Computed values

a single Cu adatom on one layer of pseudomorphic Pt on Ru(0001) by r²SCAN+rVV10 (remark: not checked against measurements; the added element's arrangement is assumed) => hopping barrier along the easiest diffusion direction 0.141 eV
bixbyite indium sesquioxide, tungsten in an interstitial position by r²SCAN (remark: this charge state isn't settled) => Bader charge of the W atom in charge state +6 3.04 e, Bader charge of the W atom in charge state +5 2.71 e, Bader charge of the W atom in charge state +4 2.44 e
SiOCH model surface of methylated a-SiO2 (2.8 Si-CH3/nm², 1.4 OH/nm²), reaction [C10H22Si]H* + RuO4 → [C10H22Si]ORuO2(OH)* at a full inhibitor layer of (dimethylamino)dimethyl(octyl)silane (bound by SiMe2(nOct)(NMe2) + H* → SiC10H23* + C2H7N; 0.7 per nm²), A = 1.45 nm² per cell by r²SCAN+rVV10 (remark: one patch of a glass that a learned potential made; the slab may have a lower form) => transition-state Bader charge of the reacting C atom -0.80 e, transition-state Bader charge of the reacting H atom 0.42 e
RuF2(OH)4²⁻ (aq), triplet state, octahedral geometry by B3LYP-D4/C-PCM with no outer waters => bond distance d(O–H) for the H with the most positive atomic charge 0.970 Å, ZPE 147.3 kJ/mol, ligancy of Ru 6
gaseous Co(CO)(NO)(CNMe)⁺, doublet, cation of: carbonyl(methyl isocyanide)(nitrosyl)cobalt by ωB97X-D3(BJ) => Hirshfeld spin population on the nitrosyl ligand -0.82, Hirshfeld spin population on the methyl isocyanide ligand 0.02
gallium zinc oxide (amorphous, 1 Ga per 5 Zn), Zn atom (with a share of the trapped electrons; neighbours O at 1.96 and 2.01 Å; nearest metal Zn at 2.53 Å; 1.6 Å from the defect) at an O vacancy (charge 0; the missing O was bonded to 4 Zn; nearest metals Zn at 1.5 Å, Zn at 1.6 Å, Zn at 2.3 Å, Zn at 2.4 Å and Zn at 3.6 Å) by HSE06 on r²SCAN geometries (remark: such values missed their lab check; a learned potential made the glass) => ⁶⁷Zn quadrupolar coupling constant C_Q 41.2 MHz, η_Q 0.73
near-interface Si dangling bond with two C and one N back-bonds at nitrided SiO₂ on 4H-SiC(11-20), 0.6 Å into the 4H-SiC from interface 2, total charge 0, reaction: Si• + HF → Si-F + H by r²SCAN+rVV10 + transition-state theory with a kT/h prefactor (remark: one path at one site in one model; not checked against measurements) => log10 of the forward rate constant (s⁻¹) from the ZPE-corrected barrier at 125 °C 5.5, log10 of the forward rate constant (s⁻¹) from the ZPE-corrected barrier at 400 °C 8.7, decadic logarithm of the ZPVE-corrected rate constant of the reverse reaction in s⁻¹ at 125 °C -8.6, decadic logarithm of the ZPVE-corrected rate constant of the reverse reaction in s⁻¹ at 400 °C 0.4
elementary step Rh(CH2CHCH2)3* → Rh(CH2CHCH2)2* + CH2CHCH2* on Rh(111) at an H precoverage of 12.7 nm⁻², in-plane cell area 1.57 nm² by r²SCAN+rVV10//rev-vdW-DF2 (remark: the same calculation in rev-vdW-DF2 missed its lab check on clean surfaces' barriers; the clean surface was searched harder than the layer; DFT didn't follow the whole path; the slab's lower magnetic state isn't used; the clean surface's value is doubtful) => E_TS(covered) − E_TS(clean), both relative to the gas phase -0.04 eV
Si–H bond cleavage in the silicon cluster model SiH(SiH3)2-H by OH⁻ in aqueous solution, with 4 extra explicit water molecules and 1 M etchant, via an associative route by PBE0-D3(BJ)/SMD//B3LYP-D4 (remark: this method missed its lab check; in ωB97M-V/SMD it lies below a neighboring minimum, so is no barrier from that side) => G(TS3, H transfer) − G(isolated reactants) at 25 °C 51.2 kJ/mol
SiGe (F-43m) with Sn replacing 3.12% of the Ge atoms (7.3×10²⁰ cm⁻³), long-range-ordered alloy, regularly spaced neutral dopants, constrained to the pristine r2SCAN cell, no SO coupling by LAK on r²SCAN geometries (remark: not checked against measurements) => computed E_C − E_V of the undoped host 1.112 eV, computed bandgap from the top of the filled bands to the bottom of the empty bands in the doped cell, on the sampled k-mesh 1.087 eV
gaseous GeMe3(OiPr), name: isopropoxytrimethylgermane by B2GP-PLYP-D3(BJ)//ωB97X-D3(BJ) (remark: not checked against measurements) => vertical ionization potential 9.23 eV, adiabatic ionization energy 8.76 eV
Dy-doped monoclinic Hf0.5Zr0.5O2 (P21/c) with Dy on 18.8% of cation sites and charge-compensating vacancies on 4.69% of O sites, zero pressure, one Hf13Zr13Dy6O61 SQS by LDA (remark: not checked against measurements) => ε_∞ (mean) 4.92
BF3 on clean CoSi2(111) with a Si-Co-Si trilayer termination, non-dissociative adsorption, θ = 0.91 nm⁻² by r²SCAN+rVV10 (remark: at best metastable, as a reacted form is lower in r2SCAN+rVV10) => minimum nonbonded B(ads)···Co(surf) distance 3.67 Å, largest change in B-F bond length on adsorption 0.003 Å
monoclinic gallia, copper substitutional on gallium, charge +1, spin 3/2, on the Ga site with 6 O at a mean 2.00 Å, about Cs symmetry, nucleus: Ga with 4 O at 1.82 to 1.89 Å, 3.4 Å from the atom with the most spin, mean of 2 alike by PBEsol on HSE06 geometries (remark: not a gapped ground state in this method) => ⁶⁹Ga quadrupole coupling constant 22.9 MHz, local spin population from Voronoi analysis 0.002 electrons
3C-carborundum (space group F-43m), chlorine hopping between interstitial positions, path: the lowest for long-range travel, charge +1 by PBEsol (remark: a rival form or path lies close; not checked against measurements) => lowest principal value of the migration dipole tensor, P_saddle − ⟨P_ground⟩ with the ground state averaged over its orientations (positive when it dilates the lattice) -10.6 eV, intermediate principal value of the saddle-point elastic dipole tensor relative to the orientation-averaged ground state (positive = expansive) 5.4 eV, ΔP_max, largest principal elastic dipole of the transition state after subtracting the orientation-averaged ground-state dipole (positive for dilatation of the crystal) 10.0 eV
AlMe2Cl adsorbed on fluorinated α-Al2O3(0001), with 15.3 bridging F per nm², coverage 0.73 per nm², intact by r²SCAN+rVV10 => Bader charge on the adsorbate (net, positive for electron loss) 0.04 e, ΔE_vac on adsorption 0.14 eV